DFT results

YNiHf2N4 in #63 / DFT (r2SCAN) / worst-axis ρ_0λ 109 ×10⁻¹⁶ Ω m²